First-principles data

DFT (LDA) gives ordered Mg0.5Cd0.5GeAs2 (space group I-4, tetragonal) a G_VRH of 27.61 GPa, a Young's modulus (Voigt–Reuss–Hill average) of 72.37 GPa, a Γ-point frequency of the computational cell's topmost phonon branch of 306.0 cm^-1, a Hill-averaged Poisson ratio of 0.310, an isotropic aggregate VP of 4.507 km/s and a transverse sound velocity vt of the polycrystalline aggregate of 2.363 km/s.
MACE-MPA-0 (machine-learned potential) predicts that CoIrPdNi5Si8 (space group Pm, monoclinic) has a G_VRH of 71.84 GPa, a Young's modulus (Voigt–Reuss–Hill average) of 188.1 GPa, a Γ-point frequency of the computational cell's topmost phonon branch of 392.0 cm^-1, a mixing enthalpy with respect to Pm CoPd2Ni5Si8 and Pm CoIr2Ni5Si8 of -3.580 meV per atom, a Hill-averaged Poisson ratio of 0.309 and an isotropic aggregate VP of 6.022 km/s.
PET-OMat-S (machine-learned potential) gives ordered Cs0.25K0.75Cl (space group R-3m, rhombohedral) a G_VRH of 8.14 GPa, a Young's modulus (Voigt–Reuss–Hill average) of 20.61 GPa, a C11 of 24.33 GPa, a C12 of 8.16 GPa, a C13 of 11.03 GPa and a C33 of 23.58 GPa.
PET-MAD-S 1.6+D3(BJ) (machine-learned potential) gives ordered Sb2S1.5Se1.5 (space group P21/m, monoclinic) a G_VRH of 14.17 GPa, a Young's modulus (Voigt–Reuss–Hill average) of 35.56 GPa and a Hill-averaged Poisson ratio of 0.255.
MACE-MPA-0 (machine-learned potential) gives CsRbPtCl6 (space group F-43m, cubic) a G_VRH of 5.94 GPa, a Young's modulus (Voigt–Reuss–Hill average) of 14.69 GPa, a Γ-point frequency of the computational cell's topmost phonon branch of 320.9 cm^-1, a Hill-averaged Poisson ratio of 0.238, an isotropic aggregate VP of 2.205 km/s and a transverse sound velocity vt of the polycrystalline aggregate of 1.294 km/s.
PET-MAD-S 1.6+D3(BJ) (machine-learned potential) gives PbSiC2 (space group P3m1, trigonal) a G_VRH of 83.99 GPa, a Young's modulus (Voigt–Reuss–Hill average) of 208.4 GPa, a C11 of 268.1 GPa, a C12 of 79.95 GPa, a C13 of 55.30 GPa and a C33 of 288.8 GPa.
DFT (r2SCAN) predicts that InN (space group F-43m) has a G_VRH of 54.53 GPa, a Young's modulus (Voigt–Reuss–Hill average) of 144.8 GPa, a C11 of 178.1 GPa, a C12 of 120.5 GPa, a C44 of 83.48 GPa and a Hill-averaged Poisson ratio of 0.327.
MACE-MPA-0 (machine-learned potential) gives In2B2As3P (space group Fmm2, orthorhombic) (remark: doubtful: it relaxed to a cell whose proportions differ from the given one's by over 8%) a G_VRH of 21.24 GPa, a Young's modulus (Voigt–Reuss–Hill average) of 57.64 GPa, a Γ-point frequency of the computational cell's topmost phonon branch of 423.1 cm^-1, a mixing enthalpy with respect to P-4m2 InBAs2 and P-4m2 InBP2 of -12.16 meV per atom, a Hill-averaged Poisson ratio of 0.357 and a calculated Vickers hardness (empirical relation) of 3.207 GPa.
SevenNet-l3i5 (machine-learned potential) predicts that Al5GaPN5 (space group Cm, monoclinic) has a G_VRH of 76.18 GPa, a Young's modulus (Voigt–Reuss–Hill average) of 197.2 GPa, a Γ-point frequency of the computational cell's topmost phonon branch of 669.0 cm^-1, a mixing enthalpy with respect to Cm Ga6PN5 and Cm Al6PN5 of -1.675 meV per atom, a Hill-averaged Poisson ratio of 0.294 and a calculated Vickers hardness (empirical relation) of 11.50 GPa.
MACE-MPA-0 (machine-learned potential) predicts that LaRu3GeSi (space group P-6c2, hexagonal) (remark: doubtful) has a G_VRH of 53.40 GPa, a Young's modulus (Voigt–Reuss–Hill average) of 142.9 GPa, a C11 of 211.4 GPa, a C12 of 92.42 GPa, a C13 of 127.6 GPa and a C33 of 217.2 GPa.
PET-MAD-S 1.6 (machine-learned potential) predicts that RbNaF2 (space group P4/mmm) has a G_VRH of 18.43 GPa, a Young's modulus (Voigt–Reuss–Hill average) of 47.18 GPa, a C11 of 59.60 GPa, a C12 of 32.87 GPa, a C13 of 14.35 GPa and a C33 of 79.20 GPa.
DFT (LDA) gives CdMg5Se6 (space group P3m1, trigonal) a G_VRH of 15.17 GPa, a Young's modulus (Voigt–Reuss–Hill average) of 41.46 GPa, a C11 of 73.96 GPa, a C12 of 44.63 GPa, a C13 of 38.25 GPa and a C33 of 75.36 GPa.
PET-OMAD-S (machine-learned potential) predicts that In5GaBAlP8 (space group Pm, monoclinic) has a G_VRH of 35.16 GPa, a Young's modulus (Voigt–Reuss–Hill average) of 90.89 GPa, a Γ-point frequency of the computational cell's topmost phonon branch of 623.5 cm^-1 and a mixing enthalpy with respect to Pm In5Ga2AlP8 and Pm In5B2AlP8 of 3.477 meV per atom.
PET-OMat-S+D3(BJ) (machine-learned potential) predicts that Cd2Hg2SeTe3 (space group Cm) has a G_VRH of 11.55 GPa, a Young's modulus (Voigt–Reuss–Hill average) of 31.63 GPa, a Γ-point frequency of the computational cell's topmost phonon branch of 171.9 cm^-1, a mixing enthalpy with respect to Cm Cd4SeTe3 and Cm Hg4SeTe3 of 4.131 meV per atom, a Hill-averaged Poisson ratio of 0.369 and an isotropic aggregate VP of 2.876 km/s.
MACE-MPA-0 (machine-learned potential) gives ordered ZnSi0.5Ge0.5P2 (space group I-4, tetragonal) a G_VRH of 39.48 GPa, a Young's modulus (Voigt–Reuss–Hill average) of 102.4 GPa, a Γ-point frequency of the computational cell's topmost phonon branch of 413.6 cm^-1 and a mixing enthalpy with respect to I-42d ZnGeP2 and I-42d ZnSiP2 of -4.195 meV per atom.
PBEsol+D3 predicts that ordered GaTe0.5Se0.5 (space group P-6m2, hexagonal) (remark: doubtful) has a G_VRH of 19.98 GPa, a Young's modulus (Voigt–Reuss–Hill average) of 50.26 GPa, a C11 of 79.37 GPa, a C12 of 21.32 GPa, a C13 of 22.32 GPa and a C33 of 38.48 GPa.
EAM (force field) predicts that Ag3Pt (space group Pm-3m) has a G_VRH of 44.21 GPa, a Young's modulus (Voigt–Reuss–Hill average) of 120.1 GPa, a mixing energy relative to Ag and Pt in the Fm-3m structure of 239.8 meV per atom, a Hill-averaged Poisson ratio of 0.358, an isotropic aggregate VP of 3.849 km/s and a transverse sound velocity vt of the polycrystalline aggregate of 1.809 km/s.
MACE-MPA-0+D3(BJ) (machine-learned potential) gives ordered Mg0.125Cd0.375Zn0.5O (space group P3m1, trigonal) a G_VRH of 26.66 GPa, a Young's modulus (Voigt–Reuss–Hill average) of 74.08 GPa, a C11 of 146.8 GPa, a C12 of 92.45 GPa, a C13 of 88.53 GPa and a C33 of 175.7 GPa.
MACE-MPA-0 (machine-learned potential) gives ordered Ba0.5Sr1.5OI2 (space group Cm, monoclinic) a G_VRH of 7.92 GPa, a Young's modulus (Voigt–Reuss–Hill average) of 21.48 GPa, a Γ-point frequency of the computational cell's topmost phonon branch of 417.9 cm^-1, a mixing enthalpy with respect to Ibam Sr2OI2 and Ibam Ba2OI2 of 4.400 meV per atom, a Hill-averaged Poisson ratio of 0.356 and an isotropic aggregate VP of 2.777 km/s.
MACE-MPA-0 (machine-learned potential) predicts that ordered In0.5GaAl0.5O3 (space group R3, rhombohedral) has a G_VRH of 82.63 GPa, a Young's modulus (Voigt–Reuss–Hill average) of 215.9 GPa, a C11 of 331.9 GPa, a C12 of 152.4 GPa, a C13 of 108.3 GPa and a C33 of 285.4 GPa.
PET-OMAD-S (machine-learned potential) predicts that Ga5N2P2As (space group R3m, rhombohedral) has a G_VRH of 48.52 GPa, a Young's modulus (Voigt–Reuss–Hill average) of 124.6 GPa, a C11 of 159.0 GPa, a C12 of 63.38 GPa, a C13 of 52.93 GPa and a C33 of 215.0 GPa.
PET-OMat-S (machine-learned potential) predicts that Pt6Si2Ge (space group P-6) has a G_VRH of 38.72 GPa, a Young's modulus (Voigt–Reuss–Hill average) of 108.9 GPa, a Γ-point frequency of the computational cell's topmost phonon branch of 353.6 cm^-1, a Hill-averaged Poisson ratio of 0.406, an isotropic aggregate VP of 3.936 km/s and a transverse sound velocity vt of the polycrystalline aggregate of 1.566 km/s.
MACE-MPA-0+D3(BJ) (machine-learned potential) gives MnBi2Se2Te2 (space group R-3m, rhombohedral) a G_VRH of 18.16 GPa, a Young's modulus (Voigt–Reuss–Hill average) of 47.29 GPa, a C11 of 63.34 GPa, a C12 of 22.20 GPa, a C13 of 31.46 GPa and a C33 of 62.40 GPa.
PBE+D3(BJ) gives rhombohedral Bi2Se3 (space group R-3m) a G_VRH of 24.38 GPa, a Young's modulus (Voigt–Reuss–Hill average) of 60.82 GPa, a C11 of 88.02 GPa, a C12 of 24.49 GPa, a C13 of 26.19 GPa and a C33 of 46.71 GPa. Experiment gives Bi2Se3 (R-3m) a Young's modulus of 110.2 GPa (Se-deficient, Bi-rich, c-axis-oriented film on InP(111), nanoindentation).
MACE-MPA-0+D3(BJ) (machine-learned potential) gives BiSbSe3 (space group R3m, rhombohedral) a G_VRH of 16.29 GPa, a Young's modulus (Voigt–Reuss–Hill average) of 42.42 GPa, a C11 of 70.58 GPa, a C12 of 27.46 GPa, a C13 of 25.46 GPa and a C33 of 39.03 GPa.
MACE-MPA-0 (machine-learned potential) gives ScTaO4 (scandium tantalate) (space group C2/m, monoclinic) a G_VRH of 56.58 GPa, a Young's modulus (Voigt–Reuss–Hill average) of 151.7 GPa, a Hill-averaged Poisson ratio of 0.341, an isotropic aggregate VP of 6.399 km/s, a transverse sound velocity vt of the polycrystalline aggregate of 3.147 km/s and a Debye temperature ΘD from the average sound velocity of 436.1 K.
MACE-MPA-0 (machine-learned potential) gives Au (gold) a G_VRH of 19.48 GPa, a Young's modulus (Voigt–Reuss–Hill average) of 55.75 GPa, a C11 of 151.0 GPa, a C12 of 127.2 GPa and a C44 of 27.16 GPa. Measurements on it find a shear modulus of 28 GPa (fcc, 293 K), a Young's modulus of 82.7 GPa (fcc), a C11 of 192.44 GPa (single crystal, 296.5 K), a C12 of 157 GPa (fcc) and a C44 of 42 GPa (cubic, single crystal, 296.5 K).
MACE-MPA-0 (machine-learned potential) predicts that Sn4GeSi4C3 (space group Cm, monoclinic) (remark: doubtful: it relaxed to a cell whose proportions differ from the given one's by over 8%) has a G_VRH of 27.83 GPa, a Young's modulus (Voigt–Reuss–Hill average) of 74.26 GPa, a Γ-point frequency of the computational cell's topmost phonon branch of 596.5 cm^-1 and a mixing enthalpy with respect to Cm Ge5Si4C3 and Cm Sn5Si4C3 of -5.737 meV per atom.
PET-OMat-S (machine-learned potential) predicts that AuIn4 (space group C2/m, monoclinic) has a G_VRH of 7.40 GPa, a Young's modulus (Voigt–Reuss–Hill average) of 20.79 GPa, a Hill-averaged Poisson ratio of 0.405, an isotropic aggregate VP of 2.361 km/s, a transverse sound velocity vt of the polycrystalline aggregate of 0.944 km/s and a Debye temperature ΘD from the average sound velocity of 107.1 K.
MACE-MPA-0 (machine-learned potential) predicts that Ca4Se3SO12 (space group Pm, monoclinic) has a G_VRH of 28.17 GPa, a Young's modulus (Voigt–Reuss–Hill average) of 73.82 GPa, a Γ-point frequency of the computational cell's topmost phonon branch of 843.3 cm^-1, a mixing enthalpy with respect to Pnma CaSeO3 and Pnma CaSO3 of 4.708 meV per atom, a Hill-averaged Poisson ratio of 0.310 and an isotropic aggregate VP of 5.428 km/s.
SevenNet-l3i5 (machine-learned potential) gives ordered Ba2Zr0.5Ti0.5SnO6 (space group I4/mmm, tetragonal) a G_VRH of 91.62 GPa, a Young's modulus (Voigt–Reuss–Hill average) of 227.7 GPa, a Γ-point frequency of the computational cell's topmost phonon branch of 730.6 cm^-1, a mixing enthalpy with respect to P4/mmm Ba2TiSnO6 and P4/mmm Ba2ZrSnO6 of -2.682 meV per atom, a Hill-averaged Poisson ratio of 0.243 and an isotropic aggregate VP of 6.475 km/s.
PET-MAD-S 1.6 (machine-learned potential) predicts that Rb2CaZnBr6 (space group Fm-3m, cubic) has a G_VRH of 12.38 GPa, a Young's modulus (Voigt–Reuss–Hill average) of 32.17 GPa, a C11 of 43.57 GPa, a C12 of 18.35 GPa, a C44 of 12.22 GPa and a Γ-point frequency of the computational cell's topmost phonon branch of 209.9 cm^-1.